DFT results

DFT-LDA predicts that a neutral vacancy on the Y sublattice (V_Y) (14-fold site) in AlCu₂Y₃ [P4/mmm] (supercell size: 24 atoms) has a DOS near EF (about ±0.4 eV) of 0.719 states/eV per atom.